Relaxed structures from a DFT study of atomic Al adsorbed on Rh(111) precovered with 11.4 Al per nm²

They can include metastable forms and reference structures, such as a clean host or a free molecule. Learned potentials proposed many of the starting structures, and made any amorphous part.

A slab (Al18Rh100), relaxed in rev-vdW-DF2 with the first 50 atoms held:
118
Lattice="13.4753 0 0 -6.7377 11.67 0 0 0 22.5" pbc="T T F"
Rh 0 1.556 6
Rh 2.695 1.556 6
Rh 5.39 1.556 6
Rh 8.085 1.556 6
Rh 10.78 1.556 6
Rh -1.347 3.89 6
Rh 1.348 3.89 6
Rh 4.043 3.89 6
Rh 6.738 3.89 6
Rh 9.433 3.89 6
Rh -2.695 6.224 6
Rh 0 6.224 6
Rh 2.695 6.224 6
Rh 5.39 6.224 6
Rh 8.085 6.224 6
Rh -4.043 8.558 6
Rh -1.347 8.558 6
Rh 1.348 8.558 6
Rh 4.043 8.558 6
Rh 6.738 8.558 6
Rh -5.39 10.892 6
Rh -2.695 10.892 6
Rh 0 10.892 6
Rh 2.695 10.892 6
Rh 5.39 10.892 6
Rh 1.348 0.778 8.2
Rh 4.043 0.778 8.2
Rh 6.738 0.778 8.2
Rh 9.433 0.778 8.2
Rh 12.128 0.778 8.2
Rh 0 3.112 8.2
Rh 2.695 3.112 8.2
Rh 5.39 3.112 8.2
Rh 8.085 3.112 8.2
Rh 10.78 3.112 8.2
Rh -1.347 5.446 8.2
Rh 1.348 5.446 8.2
Rh 4.043 5.446 8.2
Rh 6.738 5.446 8.2
Rh 9.433 5.446 8.2
Rh -2.695 7.78 8.2
Rh 0 7.78 8.2
Rh 2.695 7.78 8.2
Rh 5.39 7.78 8.2
Rh 8.085 7.78 8.2
Rh -4.043 10.114 8.2
Rh -1.347 10.114 8.2
Rh 1.348 10.114 8.2
Rh 4.043 10.114 8.2
Rh 6.738 10.114 8.2
Rh 4.047 2.33 10.343
Rh 2.697 0 10.354
Rh 5.399 0.002 10.362
Rh 10.782 0.011 10.361
Rh 1.344 2.334 10.364
Rh 6.736 2.332 10.373
Rh 9.427 2.335 10.352
Rh 12.119 2.325 10.371
Rh 0.004 4.665 10.36
Rh 2.695 4.671 10.374
Rh 5.394 4.664 10.357
Rh 8.086 4.671 10.368
Rh 10.768 4.674 10.358
Rh -1.351 7.006 10.36
Rh 1.351 7.003 10.354
Rh 4.052 6.997 10.373
Rh 6.737 7.001 10.363
Rh 9.436 6.99 10.362
Rh -5.39 9.335 10.366
Rh -2.687 9.332 10.353
Rh 0.006 9.334 10.38
Rh 2.689 9.344 10.35
Rh 5.398 9.33 10.364
Rh -6.736 11.666 10.382
Rh 1.347 11.666 10.372
Rh 2.677 1.561 12.555
Rh 8.096 1.574 12.584
Rh 10.751 1.574 12.612
Rh -1.355 3.884 12.554
Rh 4.039 3.899 12.557
Rh 6.718 3.903 12.63
Rh 9.415 3.875 12.593
Rh 0.015 6.226 12.556
Rh 2.694 6.22 12.628
Rh 5.39 6.222 12.631
Rh 8.061 6.245 12.606
Rh 1.369 8.542 12.604
Rh -4.046 8.568 12.56
Rh -1.352 8.557 12.634
Rh 4.055 8.555 12.569
Rh 6.731 8.553 12.636
Rh -2.703 10.886 12.556
Rh 2.732 10.898 12.607
Rh 5.397 10.896 12.59
Rh -0.013 1.564 12.679
Rh 5.359 1.567 12.663
Rh 1.329 3.897 12.653
Rh -2.699 6.222 12.667
Rh -5.372 10.887 12.682
Rh 0.001 10.896 12.656
Al 2.832 9.267 14.547
Al 8.346 0.131 14.583
Al 11.831 0.677 14.589
Al 1.486 0.876 14.621
Al 6.769 2.358 14.602
Al 3.795 2.486 14.569
Al -0.139 3.212 14.614
Al 10.792 4.395 14.568
Al 8.025 4.744 14.575
Al 4.08 5.302 14.59
Al 1.298 5.605 14.588
Al -1.253 6.916 14.583
Al 9.314 7.162 14.576
Al 5.307 7.761 14.594
Al 0.065 9.277 14.601
Al -3.796 9.961 14.595
Al 6.693 10.094 14.622
Al -1.492 11.605 14.599
